Calculated properties

| Formula | Symmetry | Case | Theory | Remark | Result |
|---|---|---|---|---|---|
| Y2ZrIr3 | P4/mmm | +2% biaxial strain in the (001) plane, other dimensions held | r2SCAN meta-GGA | - | half-trace of the in-plane stress tensor (compression negative) 6.173 GPa |
| Zr2Ti5C3N4 | R3m | +1.2% biaxial strain in the (0001) plane | GFN1-xTB (tight binding) | - | half-trace of the in-plane stress tensor (compression negative) 5.198 GPa |
| VNi2AgS4 | #111 | +1% (001) biaxial strain | GGA-PBEsol | - | half-trace of the in-plane stress tensor (compression negative) 1.030 GPa |
| RhFeMnGe | #216 | -1.6% (111) biaxial strain | r2SCAN meta-GGA | - | half-trace of the in-plane stress tensor (compression negative) -6.578 GPa |
| monoclinic Cu2GeS3 | #9 | -2% (100) biaxial strain | GGA-PBEsol | - | half-trace of the in-plane stress tensor (compression negative) -3.480 GPa; hole effective mass (harmonic mean over directions) 0.330 m₀ |
| Li3PSe4 | #31 | (010) plane strained biaxially by -2.4%, remaining dimensions unchanged | GGA-PBEsol | - | half-trace of the in-plane stress tensor (compression negative) -1.581 GPa |
| C6H14P4O4Te2 | #2 | (001) plane strained biaxially by +2.4%, remaining dimensions unchanged | PET-MAD-S 1.6+D3(BJ) (machine-learned potential) | - | half-trace of the in-plane stress tensor (compression negative) 0.419 GPa |
| Sc5Ge3 | #193 | (0001) plane strained biaxially by +3%, remaining dimensions unchanged | r2SCAN meta-GGA | - | half-trace of the in-plane stress tensor (compression negative) 6.777 GPa |
| WIn6O12 | #148 | (11-20) plane strained biaxially by +1.5%, remaining dimensions unchanged | GGA-PBEsol | - | half-trace of the in-plane stress tensor (compression negative) 5.283 GPa |
| MgCdZn4O6 | P3 | +3% biaxial strain in the (0001) plane, other dimensions held | GGA-PBEsol | - | half-trace of the in-plane stress tensor (compression negative) 7.927 GPa |
| PdSn4 | Ccce | +1% biaxial strain in the (001) plane | r2SCAN meta-GGA | - | half-trace of the in-plane stress tensor (compression negative) 0.339 GPa |
| SnAl2CdO6 | #164 | +2% (0001) biaxial strain | r2SCAN+D3(BJ) | doubtful | half-trace of the in-plane stress tensor (compression negative) 1.125 GPa |
| Ti8Sr5Ba3O24 | #123 | +3% (110) biaxial strain | r2SCAN meta-GGA | - | half-trace of the in-plane stress tensor (compression negative) 9.658 GPa |
| BaNiO2 | Cmcm | +1.6% biaxial strain in the (100) plane | GGA-PBEsol | - | half-trace of the in-plane stress tensor (compression negative) 2.829 GPa |
| YbScRh2Te2 | P-4m2 | +1% biaxial strain in the (001) plane | GGA-PBEsol | - | half-trace of the in-plane stress tensor (compression negative) 1.851 GPa |
| NbTaO5 | #6 | +1.6% (001) biaxial strain | r2SCAN meta-GGA | - | half-trace of the in-plane stress tensor (compression negative) 7.525 GPa |
| ordered NiGe0.5Si0.5 | #129 | -3% (001) biaxial strain | r2SCAN meta-GGA | - | half-trace of the in-plane stress tensor (compression negative) -8.905 GPa |
| Ba4Mg4AsP3O2 | Amm2 | -4.5% biaxial strain in the (010) plane, other dimensions held | GGA-PBEsol | - | half-trace of the in-plane stress tensor (compression negative) -7.447 GPa |
| In2AlN2As | P3m1 | -1% biaxial strain in the (0001) plane | GAM | - | half-trace of the in-plane stress tensor (compression negative) -1.590 GPa |
| ZnHg2Cd3Te6 | #156 | (0001) plane strained biaxially by +2.4%, remaining dimensions unchanged | GGA-PBEsol | - | half-trace of the in-plane stress tensor (compression negative) 2.079 GPa |
| MnPd2In | Fm-3m | +3% biaxial strain in the (001) plane, other dimensions held | r2SCAN meta-GGA | - | half-trace of the in-plane stress tensor (compression negative) 7.134 GPa |
| BiIn5Ag2Ni2 | #156 | -3% (0001) biaxial strain | r2SCAN meta-GGA | - | half-trace of the in-plane stress tensor (compression negative) -2.846 GPa |
| Al3Ga3In2As8 | #156 | (10-10) plane strained biaxially by -2.4%, remaining dimensions unchanged | r2SCAN meta-GGA | - | half-trace of the in-plane stress tensor (compression negative) -4.554 GPa |
| MnIr | #123 | (001) plane strained biaxially by +1.5%, remaining dimensions unchanged | DFT-LDA | - | half-trace of the in-plane stress tensor (compression negative) 9.472 GPa |